r2SCAN+rVV10 predicts that ZrIrBi (F-43m) has a volume of 22.1 Å^3/atom. r2SCAN meta-GGA predicts that orthorhombic Pr₃Rh₂Ge₃ (#63) (spin-restricted) has a heat of formation of -0.92 eV per atom. r2SCAN meta-GGA gives orthorhombic Rb₂As₃ (#69) a volume of 35.8 Å^3/atom. r2SCAN+rVV10 predicts that a rhombohedral ScInTe₂(101̄7) slab (#166) has a surface energy per unit area of 0.40 J/m². r2SCAN meta-GGA gives InNbO4 (P2/c) a modulus of elasticity in shear of 68 GPa and a Young modulus of 181 GPa. the RPA on formation and cohesion (on r2SCAN's orbitals) gives BaSeF (C2/m) a RPA atomization energy per atom of 4.52 eV per atom and a formation energy E_f at the RPA level of -2.89 eV per atom. r2SCAN meta-GGA predicts that a cubic Ca₄Rh₇Bi₆(111) slab (#229) has a surface energy per unit area of 0.91 J/m². r2SCAN meta-GGA predicts that Zr5Ir3 (P63/mcm) has a K_0 of 168 GPa.